First-principles data

According to PBEsol, monoclinic RhAg<sub>2</sub>Cu<sub>2</sub>Al<sub>5</sub> (#8) (remark: doubtful: it includes the strain energy of another functional's geometry) has a formation enthalpy of -0.3 eV/atom. According to MACE-MPA-0 (machine-learned potential), Ga2AlN3 (Cm) (+1.5% biaxial strain in the (100) plane) has a cell volume per atom of 12 A^3/atom.